{"compound": "monoclinic Sr7Si21N32", "space_group": "Cm", "method": "r²SCAN", "G [GPa]": 103, "elastic modulus (E) [GPa]": 256}